Calculated properties

r2SCAN+rVV10 run on fluorinated wurtzite ZnO(0001) (5.6 bridging F nm⁻²), etch step *ZnF2 + HF(g) → *ZnF2-F + H (on 1 O), where F is shared with Zn and Zn (HF splitting its H-F bond), cell area 1.08 nm² (remark: the polar slab has an unscreened field) finished: equilibrium length of the product's new Zn-F bond = 2.03 Å